Calculated properties

Task: estimate the DFT-PBEsol result for neutral hydrogen at an interstitial site (Hᵢ) in monoclinic Ta₄NbC₅ (C2/m) (30 atoms per supercell).
Answer: DOS within ~0.4 eV of EF 0.311 states/eV per atom

Task: estimate the BLYP result for Ga substituting for Si in Ti2SiGe (Pmmm) (12.5% Ga).
Answer: DOS within ~0.4 eV of EF 0.611 states/eV per atom

Task: estimate the r²SCAN+rVV10 result for trigonal NbSeTe (P3̄m1) (remark: doubtful).
Answer: DOS within ~0.4 eV of EF 0.722 states/eV per atom

Q: What does DFT-PBEsol give for trigonal MoTiS₃Te (P3m1) (remark: doubtful)?
A: The DOS within ~0.4 eV of EF is 0.474 states/eV per atom and the spin polarization P close to the Fermi level is 9.11 %.

Task: estimate the MS2 result for trigonal GeSi₈C₃ (P3m1).
Answer: DOS within ~0.4 eV of EF 0.189 states/eV per atom

Task: estimate the DFT-PBEsol result for phosphorus on the tellurium site (PTe) (site 2 of 4) in a sheet of WMoTe₄ (6.25% P-doped).
Answer: DOS within ~0.4 eV of EF 0.286 states/eV per atom

Q: What does DFT-PBEsol give for the neutral germanium vacancy (VGe) (site 5 of 7) in trigonal Ge₇C (P3m1) (32 atoms per supercell) (remark: doubtful)?
A: The DOS within ~0.4 eV of EF is 0.234 states/eV per atom.

Task: estimate the DFT (LDA) result for Ga substituting for Ge (3-fold site) in Cr3Ge2 (P-6m2) (1 in 12).
Answer: DOS within ~0.4 eV of EF 0.769 states/eV per atom

Task: estimate the WC result for antimony on the selenium site (SbSe) in a sheet of platinum diselenide (12.5% Sb-doped).
Answer: DOS within ~0.4 eV of EF 0.392 states/eV per atom

Q: What does DFT (LDA) give for orthorhombic MoReS₃Se (Pmn2₁)?
A: The DOS within ~0.4 eV of EF is 0.422 states/eV per atom.

Q: What does DFT-PBE give for cubic Li₂MgTl (Fm3̄m) (remark: doubtful)?
A: The DOS within ~0.4 eV of EF is 0.295 states/eV per atom.

Task: estimate the DFT (LDA) result for Sb substituting for Si (next to 6 Si, 1 Ti, 3 W and 2 Zr) in ZrW2TiSi4 (Pmm2) (1 in 16).
Answer: DOS within ~0.4 eV of EF 0.560 states/eV per atom